Computed values

At the optB86b-vdW level, IrPd₃Si₄ in Pm (in the IrNi₃Si₄ lattice) shows an average DOS within approximately ±0.2 eV of the Fermi level of 0.197 states/eV per atom. According to DFT-PBE, NaBaSnBiO₆ in F4̄3m (remark: doubtful) has an average DOS within approximately ±0.2 eV of the Fermi level of 0.241 states/eV per atom. At the rSCAN level, SnSiGe₂ in P3m1 (uniaxial strain ε = +3% along [112̄0]) shows an average DOS within approximately ±0.2 eV of the Fermi level of 0.035 states/eV per atom. According to DFT-PBEsol, HfVSe₄ in Cmmm (uniaxial strain ε = +3% along [100]) has an average DOS within approximately ±0.2 eV of the Fermi level of 0.609 states/eV per atom, a spin polarization near E_F of 76.81 %, a maximum local spin moment of 1.042 Bohr magnetons, an elastic strain energy of 6.123 meV per atom and a σ (uniaxial, tension positive) of 3.035 GPa. At the WC level, cobalt monotelluride (CoTe) in P6₃/mmc (pressure: 1 GPa) shows an average DOS within approximately ±0.2 eV of the Fermi level of 0.779 states/eV per atom and an average electron speed at the Fermi level of 3.773 10⁵ m/s. According to LDA (VWN), titanium disulphide (TiS₂) in P3̄m1 has an average DOS within approximately ±0.2 eV of the Fermi level of 0.210 states/eV per atom and an average electron speed at the Fermi level of 3.591 10⁵ m/s. According to revPBE, ψ-Au₃In₂ has an average DOS within approximately ±0.2 eV of the Fermi level of 0.283 states/eV per atom. At the LAK level, Sr₂Mn₂O₅ in P4/mmm (NSP calculation) shows an average DOS within approximately ±0.2 eV of the Fermi level of 0.883 states/eV per atom. According to DFT-PBE, VZrS₂Se₂ in P3m1 has an average DOS within approximately ±0.2 eV of the Fermi level of 0.358 states/eV per atom, a spin polarization near E_F of 64.42 % and a maximum local spin moment of 1.469 Bohr magnetons. At the DFT-PBE level, GeSi7 in R3 (-1% biaxial strain in the (0001) plane) (remark: doubtful) shows an average DOS within approximately ±0.2 eV of the Fermi level of 0.111 states/eV per atom. At the optB88-vdW level, SnReS₄ in P6̄m2 (uniaxial strain ε = -3% along [11̄00]) shows an average DOS within approximately ±0.2 eV of the Fermi level of 0.359 states/eV per atom. At the WC level, TaNbCo6 in P-6m2 shows an average DOS within approximately ±0.2 eV of the Fermi level of 0.970 states/eV per atom. According to WC, sphalerite-type copper monofluoride has an average DOS within approximately ±0.2 eV of the Fermi level of 1.341 states/eV per atom and an average electron speed at the Fermi level of 0.912 10⁵ m/s. According to LAK, molybdenum monoarsenide (MoAs) in P6₃/mmc has an average DOS within approximately ±0.2 eV of the Fermi level of 0.447 states/eV per atom and an average electron speed at the Fermi level of 5.649 10⁵ m/s. At the LAK level, TiTaAl6 in Cmmm (-1.5% biaxial strain in the (010) plane) shows an average DOS within approximately ±0.2 eV of the Fermi level of 0.242 states/eV per atom. According to WC, CuTaCo2 in P4/mmm has an average DOS within approximately ±0.2 eV of the Fermi level of 0.651 states/eV per atom, an average electron speed at the Fermi level of 1.750 10⁵ m/s and a maximum local spin moment of 0.000 Bohr magnetons.